Compound; Case; Method; Remark; SAM formation energy per molecule vs the unfunctionalized surface and gas-phase precursor (negative if exothermic) [eV]
(-111) face of bare monoclinic ZrO2; ordered monolayer of the carboxylic acid C3H6O2 (R-COOH → RCOO* + H*, R = ethyl, H* on a surface anion), 2.25 molecules per nm², 1 per cell; r²SCAN+rVV10 on rev-vdW-DF2 geometries; not checked against measurements; -2.71